Simulation summary

- (101)-oriented alpha-cristobalite SiO2 with 4.9 Q3 Si-OH surface sites per nm², band of the O-H stretch of hydrogen-bonded OH bonded to Si (one mode per cell) at the reacting site after the step O-H* + Hf(OEt)4 → O-Hf(OEt)3* + EtOH, supercell cross-section 1.6 nm²: r2SCAN+rVV10 (remark: such values missed their lab check in r2SCAN+rVV10; the product may have lower forms; rough for a hydrogen-bonded group) Morse estimate of the anharmonic vibrational wave number 2775 cm-1
- a-InGaZnO4 terminated by OH at an areal density of 6.9 nm⁻², band of the O-H stretch of hydrogen-bonded OH bonded to Ga and In (one mode per cell) at the reacting site after the step O-AlCl2* + H2O → O-AlCl(OH)* + HCl (earlier: AlCl3 monomer binds at O-H and loses Cl as HCl), supercell cross-section 1.2 nm²: r2SCAN+rVV10 (remark: such values missed their lab check in r2SCAN+rVV10; one small patch, and a learned potential made the glass; noisy force constants; the product may have lower forms; rough for a hydrogen-bonded group) Morse estimate of the anharmonic vibrational wave number 2967 cm-1
- hydroxylated α-Al2O3(0001) slab bearing 15.3 bridging OH per square nanometer of surface, band of the O-H stretch of weakly hydrogen-bonded OH bonded to two Al (one mode per cell) at the reacting site after the step O-H* + Hf(MeCp)2Me(OMe) → O-Hf(MeCp)2(OMe)* + CH4, supercell cross-section 1.4 nm²: r2SCAN+rVV10 (remark: such values missed their lab check in r2SCAN+rVV10; the product may have lower forms; rough for a hydrogen-bonded group) Morse estimate of the anharmonic vibrational wave number 3610 cm-1